Computed values

| Formula | Case | Functional | Remark | Result |
|---|---|---|---|---|
| freestanding ZrO2 membrane with (101) faces and 8 cation layers, derived from the polar oIII polymorph (Pca2_1) | polarization along c, fluorine substituted for oxygen 2:1 on both surfaces, 3 O replaced per surface per 37 Å² cell | r2SCAN+rVV10 | not checked against measurements; it may have no barrier to the lower form; only metastable | average bond distance in metal layer 1 counting from the positively polarised surface 2.051 angstrom; average bond distance in metal layer 2 counting from the positively polarised surface 2.155 angstrom; average bond distance in metal layer 3 counting from the positively polarised surface 2.139 angstrom; average bond distance in metal layer 4 counting from the positively polarised surface 2.131 angstrom; average bond distance in metal layer 5 counting from the positively polarised surface 2.132 angstrom; average bond distance in metal layer 6 counting from the positively polarised surface 2.160 angstrom |
| M-phase (P21/c) Hf0.5Zr0.5O2 (010) film with 6 layers of metal ions and vacuum on both sides | Hf and Zr alternate layer by layer, nitrogen incorporated on each face as 1 × (2 N for 3 O) per 27 Å² | r2SCAN+rVV10 | not checked against measurements | average bond length in cation layer 1 from the surface with the higher vacuum level 2.062 angstrom; average bond length in cation layer 2 from the surface with the higher vacuum level 2.142 angstrom; average bond length in cation layer 3 from the surface with the higher vacuum level 2.133 angstrom; average bond length in cation layer 4 from the surface with the higher vacuum level 2.135 angstrom; average bond length in cation layer 5 from the surface with the higher vacuum level 2.178 angstrom; average bond length in cation layer 6 from the surface with the higher vacuum level 2.046 angstrom |
| a free-standing (110) film of 5 cation layers cut from polar orthorhombic (Pmn21) HfO2 | indexed on a 3.4 × 5.1 × 3.8 Å cell, at -3% biaxial strain, bare | r2SCAN+rVV10 | not checked against measurements | ⟨d_bond⟩ in cation layer 1 from the surface (both faces averaged) 2.105 angstrom; ⟨d_bond⟩ in cation layer 2 from the surface (both faces averaged) 2.109 angstrom; ⟨d_bond⟩ in cation layer 3 from the surface (both faces averaged) 2.108 angstrom |